Calculations on Ta3Ti3WCo5 (Imm2, No. 44) with TASK yield a density of states within about 0.4 eV of the Fermi level of 0.610 states/eV per atom, a spin polarisation near the Fermi level of 62.98 % and a largest spin moment on one atom of 1.484 μB.
Calculations on the (010) surface of RbNa2H3 (Immm) (9.5 Å film) with MACE-MPA-0 (machine-learned potential) yield a surface energy of 0.26 J/m2.
Calculations on KBiSe2 (R3m, No. 160) with MACE-MPA-0 (machine-learned potential) yield a lowest optical phonon at the zone centre (negative if imaginary) of 59.71 cm⁻¹.
With r²SCAN+SOC, we obtain for BaRh2Ge2 (I4/mmm, No. 139) a formation energy of -0.82 eV/atom.